Computed values

[DFT (r2SCAN)] Heusler ScPd2Al [Fm-3m], (110) surface: surface formation energy = 1.37 J/m^2
[DFT (r2SCAN)] Ac3Zn8 [Immm, #71]: E_f = -0.32 eV atom⁻¹
[DFT (r2SCAN)] MnCo8 [I4/mmm, #139]: maximum local magnetic moment = 3.47 μ_B, magnetic polarization J = 2.09 T, magnitude of the spin polarization at the Fermi level = 52 %, energy advantage of parallel spin alignment over the best alternative arrangement = 89 meV per magnetic atom
[DFT-PBEsol] AlB2-type VB2 [P6/mmm]: bulk resistivity at room temperature = 7.4 μΩ-cm; vs measured: resistivity 13 μΩ cm